crystal	symmetry	case	functional	remark	result	expt.
GdPS	Pnma	-	Hartree-Fock	-	largest spin moment on one atom 7.064 μB	-
La2FeAlO6	I4/m	-	rev-vdW-DF2+U	not the ground state	largest spin moment on one atom 4.350 μB	-
Ni4ZnO5	C2/m	(100) surface, 4.3 Å film	GGA-PBEsol	not the ground state; doubtful	largest spin moment on one atom 0.645 μB	-
VMoF6 (vanadium molybdenum fluoride)	R-3	(10-10) surface plane, film thickness 7.4 Å	HSE06 hybrid DFT	-	largest spin moment on one atom 1.992 μB	-
CsRb2IrO4 (cesium rubidium iridium oxide)	I-4m2	-	r2SCAN meta-GGA	-	largest spin moment on one atom 0.784 μB	-
FePd2O6	P-31m	sheet, 2 layers	LDA+U	-	largest spin moment on one atom 1.992 μB	-
CuNiO2 (copper nickel oxide)	C2/m	(100) surface plane, film thickness 4.8 Å	r2SCAN meta-GGA	doubtful	largest spin moment on one atom 1.533 μB; density of states within about 0.2 eV of the Fermi level 0.332 states/eV per atom; spin polarisation near the Fermi level -33.36 %	-
ordered VMoS2Te1.5Se0.5	Pm	-	HSE06+D3(BJ)	-	largest spin moment on one atom 1.329 μB	-
InCrO3 (indium chromium oxide)	Pnma	(100) surface plane, film thickness 8.0 Å	r²SCAN+rVV10	not the ground state	largest spin moment on one atom 2.540 μB	-
RbFeSe2 (rubidium iron selenide)	C2/c	-	HLE16	-	largest spin moment on one atom 3.436 μB	ordered moment = 2.66 μB (for Fe, moment perpendicular to chain)
Li2CrCl4 (lithium chromium chloride)	C2/c	-	TASK	not the ground state	largest spin moment on one atom 3.600 μB	-
Fr3IrF6 (francium iridium fluoride)	Fm-3m	Vac_F[0], 30-site supercell	HSE06 hybrid DFT	doubtful: differences from other cells or methods may come from unequal k-meshes, smearings or other settings	largest spin moment on one atom 0.728 μB	-
EuKS4Si	P2_1/m	-	HSE12	-	largest spin moment on one atom 6.143 μB	-
Mo4ReS9Te	Cm	sheet, 2-layer slab	HSE06+D3(BJ)	-	largest spin moment on one atom 0.592 μB	-
H4CuBO4Cl	P4/n	neutral Cl-on-Cu antisite, 44-atom cell	r2SCAN meta-GGA	-	largest spin moment on one atom 0.750 μB	-
S2Se4Sn2Ti	P-3m1	Cl_Se (next to 3 Ti), 1 out of 16	r²SCAN+rVV10	-	largest spin moment on one atom 0.309 μB	-